crystal, space group, method, bulk modulus [GPa]
rhombohedral Ga4AlPSb4, #160, PET-OMAD-S (machine-learned potential), 52